{"compound": "Ga-Zn-O in the amorphous phase (Ga:Zn at. ratio 1:5)", "system": "Zn atom (neighbours O at 1.93, 1.94 and 1.95 Å; H at 1.68 Å; nearest metal Ga at 2.82 Å; 1.68 Å from the defect) at an O vacancy with one H 2.1 Å away (charge -1; as H on metal; the missing O was bonded to 1 Ga and 2 Zn; the metals nearest to the vacant site are Ga at 1.4 Å, Zn at 1.7 Å, Zn at 1.7 Å, Zn at 2.9 Å and Ga at 3.2 Å)", "method": "HSE06 on r2SCAN geometries", "remark": "such values missed their lab check; a learned potential made the glass; metals trap two of the electrons, and in HSE06 such forms are almost never as stable as charge +1", "zinc-67 quadrupolar coupling C_Q [MHz]": 10.8, "ηQ": 0.71}
{"compound": "O-deficient site (V_O) with added N close to the a-SiO2/a-InGaZnO4 interface", "system": "in the amorphous InGaZnO4, 0.8 Å away from interface 1", "method": "hybrid DFT (HSE06)", "remark": "one site in one model; a lower structure may be missing; includes a wider rearrangement of the stack; an unsure charge correction; not checked against measurements", "Eb(N) at EF = EV of a-InGaZnO4 (vs. free N atom, Eb > 0 means bound) [eV]": 10.07, "dissociation energy for release of a free N atom, EF at midgap of a-InGaZnO4 [eV]": 6.14}
{"compound": "amorphous Si2N2O with 1.7 NH2, 3.4 OH and 3.4 NH per nm²", "system": "etch step (*N)(*O)2SiF + H2O(g) → (*O)2SiF(OH) + *NH (H2O breaking the Si-N back bond), at the Si that starts bonded to F at 1.59, O at 1.62, O at 1.62 and N at 1.70 Å, whose 1.70 Å bond breaks, 1.18 nm² cell", "method": "r2SCAN+rVV10", "remark": "one patch of a glass that a learned potential made; one site of one small amorphous model; the surface is metastable, as it has a lower form", "change in zero-point energy from the adsorbed reactant to the transition state [eV]": -0.11, "zero-point energy correction to the TS energy with respect to the isolated reactants [eV]": 0.00, "ZPE correction to E_ads (before reaction) [eV]": 0.11}
{"compound": "ZrHfO4", "space_group": "Pc, #7", "system": "Al_Hf–F_O, polar orthorhombic phase, Hf and Zr in alternate (001) planes, charge -2, on the O site with 2 Hf at 2.04 to 2.13 Å and 1 Zr at 2.17 Å, atom: Al with 5 O at 1.89 to 2.00 Å and 1 F at 1.92 Å, part of the defect", "method": "r2SCAN ΔSCF", "remark": "such values missed their lab check, which had only other elements", "Al 2p XPS chemical shift vs. Al on the Hf site (q = -1) [eV]": 0.04, "Al 2p initial-state CLS vs. Al_Hf (q = -1) [eV]": -0.02, "Al 2p XPS shift due to final-state effects (referenced to aluminum substituting for hafnium in the -1 charge state) [eV]": 0.06}
{"compound": "a-In–Ga–Zn–O with cation ratio In:Ga:Zn = 1:1:2", "system": "Zn atom (bonded to 4 O at 1.90 to 2.13 Å), no defects, quench #8", "method": "r2SCAN with semicore states", "remark": "such values missed their lab check; a learned potential made the glass", "zinc-67 quadrupolar coupling C_Q [MHz]": 30.4}
{"compound": "bare Rh(111)", "system": "ordered monolayer of the amine C6H7N (R-NH2 → RNH2*, R = phenyl), 4.6 molecules per nm², 2 per cell", "method": "rev-vdW-DF2", "remark": "this kind of calculation missed its lab check; not every molecule is bonded to the surface", "coating thickness t (highest atom of the surface before coating to highest atom of the monolayer, H ignored) [Å]": 5.9}
{"compound": "product-complex minimum on the gas-phase potential energy surface for the protolysis Rh(CH2CHCH2)3 + CH3CH2OH → Rh(CH2CHCH2)2(CH3CH2O) + CH3CHCH2", "system": "spin-zero state", "method": "ωB97M-V//ωB97X-D3(BJ)", "remark": "not checked against measurements", "enthalpy at 298 K with respect to the infinitely separated reactants [kJ mol⁻¹]": -9.7}
{"compound": "one C atom on free-standing monolayer h-BN with a four-atom hole (one N and its three neighbours)", "method": "r2SCAN+rVV10", "remark": "not checked against measurements; roughly relaxed, and needn't be a minimum or a saddle", "E − E_free atom with the atom fixed at the bottleneck of the widest channel [eV]": -1.43}
{"compound": "low-cristobalite SiO2 (101) facet terminated by single silanols at 4.9/nm²", "system": "surface O atom (bonded to Si, and to Sc of the adsorbate; 0.4 Å below the adsorbate-free surface's top heavy atom) beside the adsorbed product of the step O-Sc(C5H5)2* + O3 → O-Sc(C5H5)(C5H5O3)* (earlier: ScCp3 binds at O-H and loses Cp as CpH), adsorbed at an areal density of 0.61/nm²", "method": "r2SCAN+rVV10", "remark": "the product may have lower forms", "bond distance R(O–Si) [Å]": 1.59, "oxygen–scandium bond distance to the adsorbate [Å]": 1.95}
{"compound": "the reaction NH3* + O* → NH2* + OH* on Si/Ti-terminated C54-TiSi2(131) (axes a < b < c)", "method": "RPBE//rev-vdW-DF2", "remark": "not checked against measurements", "ΔE_rxn (species adsorbed separately) [eV]": 0.70}
{"compound": "Co", "space_group": "P63/mmc, #194", "system": "free-standing (0001) slab, 2.38 nm thick,, 12-layer slab at 300 K, current in the [11-20] direction", "method": "r2SCAN on rescaled PBEsol geometries", "remark": "not checked against measurements", "ballistic conductance per width G/W at -0.2 eV relative to the Fermi level [G₀/nm]": 31.0, "ballistic conductance per width G/W at -0.1 eV relative to the Fermi level [G₀/nm]": 31.1, "ballistic conductance per width G/W at +0.1 eV relative to the Fermi level [G₀/nm]": 33.4, "ballistic conductance per width G/W at +0.2 eV relative to the Fermi level [G₀/nm]": 34.8}
{"compound": "Si-Si bond oxidation of SiH3-SiH3 (silicon cluster model) by HO2⁻ in aqueous solution", "system": "1 extra explicit H2O, etchant concentration 1 mol/L, multi-step oxidative route", "method": "LC-ωPBE-D3(BJ)/SMD//B3LYP-D4", "remark": "this method missed its lab check; the change with temperature is unreliable; with so few waters the barrier may be far off", "per-bond log10 TST rate (rate in s⁻¹) for 1 M etchant at T = 80 °C": 2.7}
{"compound": "O_i in the interface region of Al2O3 on Ga-terminated GaAs(001)", "system": "6.2 Å into the amorphous Al2O3 from interface 1, the upper cation-terminated (001) face of GaAs against Al2O3, bonded to 1 Al + 1 O at charge 0, bonded to 3 Al at charge -2", "method": "hybrid DFT (HSE06)", "remark": "one site in one model", "net spin magnetic moment in charge state 0 [Bohr magnetons]": 0.00, "nearest-neighbour distance of the O atom (O–O), q = 0 [Å]": 1.422, "IAO partial charge on O (charge state 0) [e]": -0.46}
{"compound": "alpha-Al2O3", "space_group": "R-3c, #167", "system": "Ca_Al–Zr_Al, charge +1, spin 1/2, about C1 symmetry, nucleus: Zr with 6 O at 2.01 to 2.09 Å, part of the defect, 5.37 Å from the atom with the most spin", "method": "r2SCAN on HSE06 geometries", "remark": "the isotropic part is numerically unsure by about 3 MHz; the isotropic part lacks core polarization; in a test radical the isotropic part was over 25% off the all-electron value", "⁹¹Zr Fermi contact term A_iso [MHz]": 0.19}
{"compound": "MgO", "space_group": "Fm-3m, #225", "system": "B_Mg–V_Mg, charge state -1", "method": "DFT (r2SCAN)", "remark": "such values missed their lab check", "initial-state O 1s core-level binding-energy shift relative to the perfect crystal, averaged over 2 atoms 3.6 Å from the defect center [eV]": -1.10}
{"compound": "Al7ScN8", "space_group": "Cm, #8", "system": "point defect Ar_i, atomically ordered alloy", "method": "DD-RSH-CAM", "remark": "the guest may have taken a host atom's site", "closest argon–aluminum distance, charge state +3 [Å]": 2.40, "closest argon–aluminum distance, charge state +2 [Å]": 2.40}